DFT results

Q: What does PBE give for BaSn2S5 (Pccn)?
A: The energy of formation is -0.9 eV per atom.

Experimentally, HgCl (I4/mmm) has a formation enthalpy of -265.45 kJ/mol for Hg2Cl2 (298 K).
Task: estimate the BLYP result for calomel (mercury monochloride).
Answer: energy of formation -0.5 eV per atom